DFT results

Calculations on Nb2O5 [P21/m] (uniaxial [100] strain of +2.4%) with optB88-vdW yield a directionally averaged hole effective mass (harmonic mean) of 2.325 m₀. Calculations on HfTiVN3 [P3m1] with SevenNet-l3i5 (machine-learned potential) yield a heat of formation of -1.48 eV atom⁻¹.